With r2SCAN with HSE06 band edges, we obtain for a F-on-O substitution in low quartz (SiO2) (remark: this method missed its lab check) a highest stable charge of 1 e and a lowest stable charge of -1 e.
With LAK with a full core hole on r2SCAN geometries, we obtain for an O atom (neighbours In at 2.06 Å (which has 6 O), In at 2.14 Å (5 O), In at 2.16 Å (6 O), In at 2.42 Å (6 O)) in underdense amorphous InGaZnO4 of density 5.53 g/cm³ (defect-free, melt-quenched sample 4, broadened by 1 eV, energy scale aligned to the experimental peak of ZnO) (remark: not checked against measurements; a learned potential made the glass) a peak cross-section of the O K-edge absorption (1st of 4 peaks) of 1.05 Mb, a peak cross-section of the O K-edge absorption (2nd of 4 peaks) of 0.59 Mb, a peak cross-section of the O K-edge absorption (3rd of 4 peaks) of 0.63 Mb and a peak cross-section of the O K-edge absorption (4th of 4 peaks) of 0.56 Mb.